PdAg4Au5 in P4/mmm by r2SCAN → volume 17.1 Å³/atom